Simulation summary

At the PBEsol on r²SCAN+rVV10 geometries level, a freestanding (111)-oriented HfO2 thin film 5 cation layers thick, cut from the ferroelectric orthorhombic Pca2_1 phase (P ∥ c, 3 HCl(ads) per face, 45 Å² cell) (remark: not checked against measurements) shows an E(parent bulk) − E(monoclinic P21/c bulk) of 60.0 meV per cation. According to one-shot HSE06 on r²SCAN+rVV10 orbitals and geometries, a Pbcn ZrO2 (100) slab in vacuum (6 cation layers) (indices based on a 5.0 × 5.6 × 5.2 Å unit cell, bare surfaces) (remark: not checked against measurements) has an E(parent bulk) − E(monoclinic P21/c bulk) of 108.6 meV per cation. At the one-shot HSE06 on r²SCAN+rVV10 orbitals and geometries level, a free-standing (110) slab of tetragonal (P42/nmc) Hf0.5Zr0.5O2 with 8 cation layers (bare slab with cations ordered in alternating Hf and Zr planes, Miller indices for a 3.6 × 3.6 × 5.2 Å cell) (remark: not checked against measurements) shows an E(parent bulk) − E(monoclinic P21/c bulk) of 125.9 meV per cation.